BH3 on Mo(110) with 2.7 preadsorbed N(CH3)2 per nm², slab cell with a surface area of 1.12 nm² | rev-vdW-DF2 | d_min(B–Mo), adsorbate B to surface Mo 2.28 angstrom | d_min(H–Mo), adsorbate H to surface Mo 1.98 angstrom | longest B–H bond in the adsorbed species 1.29 angstrom